Calculated properties

Formula & Space group & Case & Theory & Remark & Result \\
\hline
SrY2S4 & Pnma, no. 62 & - & DFT-r2SCAN & - & Y–S nearest-neighbor distance 2.68 Å; Sr–S nearest-neighbor distance 3.09 Å \\
ordered AgAlSe0.5S1.5 & C2, no. 5 & vacancy on the Ag sublattice (VAg), in the growth limit that most favours this defect & r2SCAN with HSE06 band edges & further charges may be stable & defect formation energy E^f for a mid-gap Fermi level 0.06 eV \\
InAl4Sb5 & Imm2 & (010) surface, ending in AlSb over AlSb, AlSb and InSb, from the bulk band edges & r2SCAN+rVV10 & - & conduction band minimum below the vacuum level 3.66 eV \\
Ta2GaC & R3m & (01-12) surface, ending in Ga over Ta & DFT-r2SCAN & - & work function Φ 4.05 eV \\
monoclinic Ga2O3 & - & S–F defect pair (SO–FO) & DFT-HSE06 & - & E_b for E_F at midgap (isolated defects minus complex) 0.11 eV; E_b for E_F at the CBM (isolated defects minus complex) 0.11 eV; E_b for neutral pair from neutral constituents (isolated defects minus complex) 0.11 eV \\
CsBrF6 (11-20) & R-3, no. 148 & top layer F, then F and F, from the bulk band edges & DFT-r2SCAN & - & conduction band minimum below the vacuum level 4.00 eV \\
monoclinic ZrO2 & P21/c & Ca on Zr's site next to Hf on Zr's site & PBE0 & the host may rearrange around Ca_Zr–Hf_Zr(0) & (0/2-) defect level above the top of the valence band 1.63 eV \\
ZnInGaO4 & R3m & N on O's site, site 3a at 0 0 0.1 & DFT-HSE06 & - & (0/-) defect level above the top of the valence band 2.29 eV; (0/-) defect level below the bottom of the conduction band 0.74 eV \\
Zn4BeS5 & I-4m2 & interstitial S, in the growth that favours it most & r2SCAN with HSE06 band edges & - & energy of formation for net charge +2 with the electron chemical potential at the VBM 1.10 eV; energy of formation for net charge +1 with the electron chemical potential at the VBM 1.53 eV; energy of formation for net charge 0 with the electron chemical potential at the VBM 2.64 eV; energy of formation for net charge -1 with the electron chemical potential at the VBM 5.76 eV; energy of formation for net charge -2 with the electron chemical potential at the VBM 9.02 eV \\
Heusler Co2ZrSn & Fm-3m & (110) surface, ending in Co2ZrSn over Co2ZrSn & DFT-r2SCAN & - & outward displacement of the outermost Co atoms relative to the slab centre -0.09 Å; outward displacement of the outermost Zr atoms relative to the slab centre -0.01 Å; outward displacement of the outermost Sn atoms relative to the slab centre 0.11 Å \\
H2TeO4 & P21/c & - & r2SCAN+rVV10 & - & E_exfol 27.7 meV/Å^2; E_exfol/atom 50 meV per atom; monolayer E_vac − E_VBM 7.91 eV; electron affinity of an isolated layer 4.86 eV \\
ordered CuBSe0.5S1.5 (20-1) & C2, no. 5 & top layer S, then B and, on the other side, top layer Cu, then S & DFT-r2SCAN & - & surface energy γ̄ (mean of top and bottom surfaces) 0.53 J m⁻²; unoccupied surface-state position below the conduction band edge 0.12 eV; mean tensile surface stress τ (in-plane average) -0.6 N/m \\